Simulation summary

orthorhombic ZrRb$_2$O$_3$ [Cmcm], ion: Bi3+; r2SCAN with spin-orbit coupling, ΔSCF; Stokes shift of Bi(III) luminescence 1.34 eV